{"compound": "Cu3Ga3SiSe8", "space_group": "P-4", "method": "r2SCAN+SOC", "formation energy [eV/atom]": -0.56}